Simulation summary

bare W(110) slab, reaction Al(iBu)3 → C12H26Al* + H* (by C-H scission; Al(iBu)3 = triisobutylaluminium) at a full inhibitor layer of butanethiol (bound by BuSH → C4H9S* + ½ H2; 6.1 per nm²), less one molecule per cell,, lateral cell area: 1.48 nm² by optB88-vdW//r2SCAN+rVV10 (remark: not checked against measurements; an unconfirmed saddle; the reference layer relaxed to a lower form) -> transition-state energy (relative to the separated reactants) 0.26 eV, activation barrier (from the adsorbed state) 1.27 eV, shift of the transition-state energy by the inhibitor (inhibited less uninhibited surface, each at its best site) 2.35 eV
NH2/H-terminated Si(100)-(2×1) (one of each per dimer, all NH2 on the same side of the dimer row), reaction N-H* + MoCl5 → N-MoCl4* + HCl at a full inhibitor layer of butanethiol (bound by BuSH + NH2* → C4H9S* + NH3; 3.4 per nm²), less one molecule per cell,, lateral cell area: 1.18 nm² by r2SCAN+rVV10 (remark: not checked against measurements; from a constrained structure, not a true saddle; the products lie above the transition state) -> transition-state energy (relative to the separated reactants) -0.31 eV, shift of the transition-state energy by the inhibitor (inhibited less uninhibited surface, each at its best site) 0.92 eV